DFT results

crystal & symmetry & case & method & remark & result \\
\hline
BaGa₄O₇ (barium gallium oxide) & #15 & neutral vacant O site (site 2 of 4), 24-atom supercell & N12-SX & - & calculated largest gap near E_F 3.691 eV; calculated energy gap between occupied and unoccupied states 3.691 eV \\
Cd₆SSe₂Te₃ & #115 & neutral interstitial S, 24-atom supercell & hybrid DFT (HSE06) & - & calculated largest gap near E_F 1.437 eV; calculated energy gap between occupied and unoccupied states 1.437 eV \\
ZnSiO3 & Ibam & Te substituting for Si, 1 in 8 & DSH & - & calculated largest gap near E_F 7.283 eV; calculated energy gap between occupied and unoccupied states 7.283 eV \\
InPbClI₂ & - & isolated sheet & TASK & - & calculated largest gap near E_F 3.605 eV; calculated energy gap between occupied and unoccupied states 3.605 eV \\
Rb₂KTlI₄ (rubidium potassium thallium iodide) & #10 & neutral vacant Tl site, 32-atom supercell & DD-r2SCANH & doubtful: the k-mesh, or the interpolation on it, may be too coarse & calculated largest gap near E_F 4.587 eV \\
cubic calcium metasilicate perovskite & - & Ti substituting for Ca, 1 in every 8 substituted & DFT-PBEsol & - & calculated largest gap near E_F 3.250 eV; calculated energy gap between occupied and unoccupied states 0.560 eV \\
ZrSn₂Se₆ (zirconium tin selenide) & - & isolated sheet & hybrid DFT (HSE06) & - & calculated largest gap near E_F 1.092 eV; calculated energy gap between occupied and unoccupied states 1.092 eV \\
monoclinic lanthanum tantalate & - & - & SG4 & - & calculated largest gap near E_F 3.451 eV; calculated energy gap between occupied and unoccupied states 3.451 eV \\